Q: What does r2SCAN give for cubic W (Im-3m) (in compression along [110], other stresses relaxed)?
A: The length of the most stretched W–W bond at 0% compressive strain is 3.167 Å, the length of the most stretched W–W bond at 0.8% compressive strain is 3.173 Å, the length of the most stretched W–W bond at 2% compressive strain is 3.184 Å, the length of the most stretched W–W bond at 4% compressive strain is 3.204 Å, the length of the most stretched W–W bond at 6% compressive strain is 3.232 Å and the length of the most stretched W–W bond at 8% compressive strain is 3.267 Å.